compound  space group  method  result
Na4Fe3O8  P2_12_12_1  r2SCAN+U  volume per atom 11.4 Å³ per atom
Zr2Cu3Be14  R32  r2SCAN  D_calc 4.34 g/cm³; energy relative to the most stable decomposition products 15 meV atom⁻¹; crystal binding energy relative to isolated atoms 4.24 eV/atom; N(E_F) 0.28 per eV per atom
Li2FeO3  P-1  r2SCAN+U  magnetic moment 0.00 Bohr magnetons per atom
LiNiPO4  Cmcm  r2SCAN  ΔE_f -2.17 eV/atom
Zr2Co3Sn  P-3m1  r2SCAN  magnetic moment 0.50 Bohr magnetons per atom
RbMnCl3  Pnma  r2SCAN+U+rVV10  magnetic moment 0.00 Bohr magnetons per atom
Hf2BeAl3  R-3m  r2SCAN  calculated band gap E_g 0.00 eV
MgOsSn4  I4/mcm  r2SCAN  magnetic moment 0.00 Bohr magnetons per atom
ordered Ge0.6Si0.4O2  P-6  PBE  ΔE_f -2.04 eV/atom
SnSO4  P2_1/m  HSE06  calculated band gap E_g 5.12 eV
LiAlSiS4  I-4  a fit to the RPA's screening (on r2SCAN's bands)  screening parameter 1.23 Å⁻¹
LuYWO6  P-1  HSE06  calculated band gap E_g 4.13 eV